Computed values

diamond cubic silicon, complex formed by a substitutional Au atom and a substitutional Sn atom, charge +1, spin 1, about C3v symmetry, nucleus: Si with 4 Si at 2.35 to 2.36 Å, 5.94 Å from the atom with the most spin, mean of 6 alike by HSE06 (remark: the ground state is unsure; the isotropic part lacks core polarization) => weakest principal silicon-29 hyperfine coupling -5.20 MHz, middle principal silicon-29 HFC value by magnitude -5.42 MHz, ²⁹Si A-tensor eigenvalue of greatest magnitude -12.1 MHz
zinc-blende silicon carbide, complex formed by a P substitutional on Si and a Si vacancy, 3C polytype, charge -1, spin 1, about Cs symmetry, nucleus: Si with 4 C at 1.83 to 1.91 Å, 3.66 Å from the atom with the most spin, mean of 2 alike by HSE06 (remark: the isotropic part lacks core polarization) => weakest principal silicon-29 hyperfine coupling 10.1 MHz, middle principal silicon-29 HFC value by magnitude 11.0 MHz, ²⁹Si A-tensor eigenvalue of greatest magnitude 11.7 MHz